Computed values

At the HSE06 on r2SCAN+rVV10 geometries level, 2H-WS2 (P63/mmc) with 6.25% of the S atoms replaced by F (2.3×10²¹ cm⁻³) (bulk layered, fixed cell of the undoped crystal (r2SCAN+rVV10), periodic neutral dopants, mirror-only m site, SOC excluded) (remark: not checked against measurements; another form is close in energy, and other methods may prefer it) shows a calculated mean energy of the in-gap dopant band (majority spin, VBM = 0) of 0.07 eV, a calculated lower edge of the majority-spin in-gap impurity band relative to the VBM of -0.04 eV, a calculated energy above Ev of the top of the majority-spin impurity band in the band gap of 0.22 eV, an electron filling of the in-gap majority-spin dopant band of 100 %, a percentage fluorine character of the dopant-induced in-gap band in the majority spin channel of 6 % and a weight on the first coordination shell of F of the majority-spin impurity band (IB) within the bandgap of 73 %.
According to r2SCAN on r2SCAN+rVV10 geometries, 2H-MoTe2 (P63/mmc) with Re on 2% of the Mo sites (2.6×10²⁰ cm⁻³) (bulk layered crystal, periodic array of neutral dopants, at the undoped r2SCAN+rVV10 lattice, site symmetry mm2, no spin-orbit coupling) (remark: not checked against measurements; another form is close in energy, and other methods may prefer it) has a calculated mean energy of the in-gap dopant band (majority spin, VBM = 0) of 0.52 eV, a calculated lower edge of the majority-spin in-gap impurity band relative to the VBM of 0.48 eV, a calculated energy above Ev of the top of the majority-spin impurity band in the band gap of 0.53 eV, an electron filling of the in-gap majority-spin dopant band of 100 %, a percentage rhenium character of the dopant-induced in-gap band in the majority spin channel of 25 % and a weight on the first coordination shell of Re of the majority-spin impurity band (IB) within the bandgap of 10 %.